First-principles data

When gaseous MoMe6 (name: hexamethylmolybdenum) is calculated with PBE0-D3(BJ)//ωB97X-D3(BJ) (remark: not checked against measurements), the vertical IE is 8.44 eV, the first adiabatic ionization energy (cation fragmented but still loosely held together) is 5.28 eV, the vertical first electron affinity is 1.06 eV, the adiabatic electron affinity (AEA) is 1.82 eV and the anion VDE is 2.11 eV.
When gaseous Ni(C2H4) (name: (ethylene)nickel) is calculated with ωB97X-D3(BJ), the Ni–C distance (center to ligand) is 1.892 Å.
When an O atom (bonded to 2 In and 2 Zn; 3.54 Å from the defect) at interstitial H (charge -1; as a hydroxyl; nearest metals Zn at 2.4 Å, In at 2.7 Å, Zn at 2.8 Å, In at 2.9 Å and In at 2.9 Å) in amorphous InGaZnO4 with a low mass density of 5.24 g cm⁻³ is calculated with r2SCAN (remark: such values missed their lab check; a learned potential made the glass; it may ionize in a larger cell; metals trap two of the electrons, and in HSE06 such forms are almost never as stable as charge +1; the sign means little, as η is near 1), the ¹⁷O NMR quadrupolar coupling parameter C_Q is 1.77 MHz and the quadrupolar asymmetry parameter η_Q is 0.90.
When the reaction O-H* + Ru(EtCp)2 → O-Ru(EtCp)* + EtCpH (Ru(EtCp)2 = bis(ethylcyclopentadienyl)ruthenium) at a full inhibitor layer of (dimethylamino)trimethylsilane (bound by SiMe3(NMe2) + H* → SiC3H9* + C2H7N; 3.0 per nm²) on hydroxylated m-ZrO2(-111) with 4.5 bridging OH/nm² (1.33 nm² cell, gas at 10 Pa) is calculated with transition-state theory on optB88-vdW//r²SCAN+rVV10 (remark: not checked against measurements; from a constrained structure, not a true saddle; the final products' energy is unknown; with estimated vibrations), the log10 of the net turnover frequency in s⁻¹ at 150 °C, neglecting competing reactions is -63.2, the log10 of the net turnover frequency in s⁻¹ at 250 °C, neglecting competing reactions is -51.5 and the log10 of the net turnover frequency in s⁻¹ at 350 °C, neglecting competing reactions is -43.5.
When the threading edge dislocation (TED) in AlN (P63mc, No. 186) (Burgers vector 1/3⟨11-20⟩, line along [0001], glide plane (1-100), core structure: open 10 ring, dipole array with cores 18 Å apart) is calculated with r2SCAN (remark: this method missed its lab check; depends a little on where the elastic correction puts the line; microscopy shows another core structure; its two lowest structures tie in other cells; the structures' cores lie at unlike spacings), the excess core energy per unit length over the most stable r2SCAN core structure is 0.148 eV/Å.
We ran r²SCAN ΔSCF on a Zn atom (neighbours O at 1.97, 1.98, 2.00 and 2.16 Å; nearest metal Zn at 2.83 Å; 2.3 Å from the defect) at an O vacancy (charge +2; the missing O was bonded to 2 In and 2 Zn; nearest metals Zn at 2.3 Å, In at 2.5 Å, Zn at 2.6 Å, In at 3.1 Å and In at 3.3 Å) in amorphous InGaZnO_x (In/Ga/Zn molar ratio 4/2/3) (remark: not checked against measurements; a learned potential made the glass; without the cell's charged background, about 0.2 eV higher per unit of positive charge) and found that its Zn 2p chemical shift in binding energy, referenced to the average of all Zn sites in the defect-free film is 0.31 eV.
We ran r2SCAN on Sc3Cu4Si4 (Immm, No. 71) (r2SCAN structure, axes a < b < c) and found that its a-axis ρ₀λ figure of merit in the constant-mean-free-path approximation is 21.6 ×10⁻¹⁶ Ω m², its resistivity–mean free path product for transport along b, constant-λ approximation is 25.4 ×10⁻¹⁶ Ω m², its ρ₀λ product along c (constant mean free path approximation) is 49.4 ×10⁻¹⁶ Ω m² and its ρλ (constant λ, from direction-averaged σ) is 28.3 ×10⁻¹⁶ Ω m².
We ran HSE06 on a Pd-for-Mg substitution (Pd_{Mg}) in MgO (Fm-3m, No. 225) (remark: less sure for a partly filled d or f shell; the host's gap may be too narrow) and found that its E(2+/1+) - E_VBM is 1.70 eV, its E_CBM - E(2+/1+) is 4.84 eV, its E(1+/0) - E_VBM is 2.22 eV, its E_CBM - E(1+/0) is 4.32 eV, its E(0/1-) - E_VBM is 4.26 eV and its E_CBM - E(0/1-) is 2.28 eV.
When an O atom (bonded to 3 Ga at 1.86 to 2.00 Å) in amorphous ternary oxide containing gallium and zinc in a mole ratio of 5 to 1 (defect-free, quenched sample 2) is calculated with LAK on r²SCAN geometries (remark: such values missed their lab check; a learned potential made the glass), the ¹⁷O NMR quadrupolar coupling parameter C_Q is 3.94 MHz.
We ran transition-state theory on r²SCAN+rVV10 on tetrakis(dimethylamido)hafnium adsorbed on a full inhibitor layer of 1,2,4-triazole (bound by triazole → C2H3N3*; 3.8 per nm²), less one molecule per cell, on Ru(0001) (clean surface) (1.57 nm² cell, gas at 10 Pa) (remark: not checked against measurements; it binds more strongly between the inhibitors; with estimated vibrations) and found that its log₁₀ of the equilibrium fractional surface coverage of the undissociated molecule at 250 °C, reactions excluded is -5.9.
When *CH3CH → *CH3C + *H on NiSi2(111) (Si-terminated) is calculated with r²SCAN+rVV10//rev-vdW-DF2 (remark: not checked against measurements), the energy of reaction with all species adsorbed separately is 0.62 eV.
We ran ωB97X-D3(BJ) on gaseous Nb(NtBu)Cl3⁺ (doublet, cation of: (tert-butylimido)trichloroniobium) and found that its Hirshfeld charge q(Nb) is 0.84 e, its sum of Hirshfeld atomic charges over the N-t-Bu ligand is 0.29 e, its least positive chlorine partial atomic charge (Hirshfeld) is -0.05 e, its highest Hirshfeld charge on any Cl atom is -0.02 e, its integrated spin density on the Nb atom (Hirshfeld partitioning) is 0.09 and its Hirshfeld fragment spin of the tert-butylimide ligand is 0.81.